DFT results

Y2AlSi2 (space group Immm), Ga substituting for Si, 6.25% Ga
functional: r²SCAN
density of electronic states g(E) within roughly 0.4 eV on either side of the Fermi level: 0.423 states/eV per atom

BiNb2SbS4 (space group P-3m1), P substituting for S (site 2 of 2), 1 in 16
functional: GGA-PBEsol
remark: doubtful
density of electronic states g(E) within roughly 0.4 eV on either side of the Fermi level: 0.301 states/eV per atom

NbWS₃Te (space group P3m1), Ta on the W site (Ta(W)), 1 in 4
functional: PBE+D3(BJ)
remark: doubtful
density of electronic states g(E) within roughly 0.4 eV on either side of the Fermi level: 0.589 states/eV per atom

NiSb₂ (nickel diantimonide) (space group Pnnm)
functional: GGA-PBE
density of electronic states g(E) within roughly 0.4 eV on either side of the Fermi level: 0.451 states/eV per atom

Si₃CGe₂ (space group Cm)
functional: rev-vdW-DF2
density of electronic states g(E) within roughly 0.4 eV on either side of the Fermi level: 0.090 states/eV per atom

Hf₂ZrNb₂S₁₀ (space group P1)
functional: r²SCAN+D3(BJ)
density of electronic states g(E) within roughly 0.4 eV on either side of the Fermi level: 0.297 states/eV per atom

ScVS2Se2 (space group P3m1)
functional: r²SCAN+rVV10
density of electronic states g(E) within roughly 0.4 eV on either side of the Fermi level: 0.319 states/eV per atom
DOS spin polarization near EF: 11.80 %
largest atomic spin magnetic moment: 0.939 μB

Hf2CO (space group R-3m)
functional: GGA-PBE
density of electronic states g(E) within roughly 0.4 eV on either side of the Fermi level: 0.272 states/eV per atom

Ti₃VSi₈ (space group C222), Ta on the Ti site (Ta(Ti)) (site 2 of 2), 1 in 6
functional: optB88-vdW
density of electronic states g(E) within roughly 0.4 eV on either side of the Fermi level: 0.313 states/eV per atom

Hf₃Si₂ (space group P4/mbm), Ti on the Hf site (Ti(Hf)) (6-fold site), 1 in 18
functional: GGA-PBEsol
density of electronic states g(E) within roughly 0.4 eV on either side of the Fermi level: 0.661 states/eV per atom

ZrWMo₂Se₂Te₆ (space group Pm)
functional: r²SCAN+rVV10
density of electronic states g(E) within roughly 0.4 eV on either side of the Fermi level: 0.384 states/eV per atom

SnGeSi3 (space group R3m), neutral Si vacancy (site 5 of 6), 30-atom cell
functional: r²SCAN
density of electronic states g(E) within roughly 0.4 eV on either side of the Fermi level: 0.200 states/eV per atom

C₂Si₃ (space group Cm)
functional: GGA-PBEsol
density of electronic states g(E) within roughly 0.4 eV on either side of the Fermi level: 0.206 states/eV per atom

AgInSSe (space group R3m), As on the S site (As(S)), 1 in 7
functional: GGA-PBEsol
remark: doubtful
density of electronic states g(E) within roughly 0.4 eV on either side of the Fermi level: 0.306 states/eV per atom

FeNiAs₄ (space group R3̄m), P on the As site (P(As)) (4-fold site), 1 in 16
functional: MS2
density of electronic states g(E) within roughly 0.4 eV on either side of the Fermi level: 0.485 states/eV per atom

AlB2-type yttrium diboride (space group P6/mmm), Zr on the Y site (Zr(Y)), 1 in 8
functional: LAK
density of electronic states g(E) within roughly 0.4 eV on either side of the Fermi level: 0.258 states/eV per atom

AlBNAs (space group P1), neutral Al vacancy, 36-atom cell
functional: GGA-PBEsol
density of electronic states g(E) within roughly 0.4 eV on either side of the Fermi level: 0.148 states/eV per atom

hexagonal manganese antimonide
functional: GGA-PBE
density of electronic states g(E) within roughly 0.4 eV on either side of the Fermi level: 0.668 states/eV per atom
DOS spin polarization near EF: -16.63 %
largest atomic spin magnetic moment: 3.235 μB
expt.: ordered moment = 3.3 μB (powder, for Mn, 293 K, form factor extrapolated to H = 0, neutron diffraction)

TaNb₄CN₄ (space group P3m1), neutral N-site vacancy (V(N)) (site 2 of 4), 40-atom cell
functional: GGA-PBE
remark: doubtful: the average over energy may be far from the value at the Fermi level itself, and can even change the other way
density of electronic states g(E) within roughly 0.4 eV on either side of the Fermi level: 0.325 states/eV per atom

Ru₃IrO₈ (space group P2/m), N on the O site (N(O)) (site 4 of 4), 12.5% N
functional: r²SCAN
density of electronic states g(E) within roughly 0.4 eV on either side of the Fermi level: 0.515 states/eV per atom

Zr₆FeTeS (space group P6̄)
functional: DFT-LDA
density of electronic states g(E) within roughly 0.4 eV on either side of the Fermi level: 0.840 states/eV per atom
E_mix (ref. Zr₆FeTe₂ and Zr₆FeS₂, both P6̄2m): -0.300 meV per atom

TaWN₂ (space group Pmm2), O on the N site (O(N)) (site 2 of 6), 8.33% O
functional: GGA-PBE
density of electronic states g(E) within roughly 0.4 eV on either side of the Fermi level: 0.414 states/eV per atom

MoPt₂Si₃ (space group Pmc2₁)
functional: SCAN
density of electronic states g(E) within roughly 0.4 eV on either side of the Fermi level: 0.193 states/eV per atom

hcp Cd (space group P63/mmc), (10-10) surface, 5.1 Å film
functional: RPBE+D3
density of electronic states g(E) within roughly 0.4 eV on either side of the Fermi level: 0.390 states/eV per atom

CuGaAl (space group F-43m)
functional: r²SCAN+D4
density of electronic states g(E) within roughly 0.4 eV on either side of the Fermi level: 0.262 states/eV per atom

Si₅C₃Ge₂ (space group Cm), Ga on the Si site (Ga(Si)) (site 5 of 5), 20% Ga
functional: GGA-PBEsol
density of electronic states g(E) within roughly 0.4 eV on either side of the Fermi level: 0.120 states/eV per atom

PbSi₄CGe₄ (space group Imm2), Sb on the Ge site (Sb(Ge)) (site 1 of 4), 25% Sb
functional: GGA-PBE
remark: doubtful
density of electronic states g(E) within roughly 0.4 eV on either side of the Fermi level: 0.214 states/eV per atom

Ge (germanium), substitutional As (As(Ge)), 12.5% As
functional: r²SCAN
density of electronic states g(E) within roughly 0.4 eV on either side of the Fermi level: 0.300 states/eV per atom

Hf3Co2Si3 (space group Cmcm), Ti substituting for Hf (15-fold site), 16.7% Ti
functional: GGA-PBEsol
density of electronic states g(E) within roughly 0.4 eV on either side of the Fermi level: 0.745 states/eV per atom

CdSn₃O₄, Ag on the Sn site (Ag(Sn)) (site 2 of 2) in a sheet, 16.7% Ag
functional: r²SCAN
density of electronic states g(E) within roughly 0.4 eV on either side of the Fermi level: 0.267 states/eV per atom

RuCoNi2Si8 (space group P4/mmm)
functional: GGA-PBE
density of electronic states g(E) within roughly 0.4 eV on either side of the Fermi level: 0.308 states/eV per atom

Co2NiSi6 (space group P-3m1)
functional: WC
density of electronic states g(E) within roughly 0.4 eV on either side of the Fermi level: 0.234 states/eV per atom